Computed values

We ran DFT (r2SCAN) on the (001) YCu$_2$Ga$_2$ surface (space group No. 139) and found that its specific surface energy is 1.48 J m-2.
When the (20-21) hcp technetium surface is calculated with DFT (r2SCAN), the specific surface energy is 2.94 J m-2.
When the (013) surface of NbNiIr (space group Imm2) (no spin) is calculated with DFT (r2SCAN), the specific surface energy is 2.46 J m-2.
We ran DFT (r2SCAN) on the (100) YOs$_2$ surface (space group No. 227) and found that its specific surface energy is 2.36 J m-2.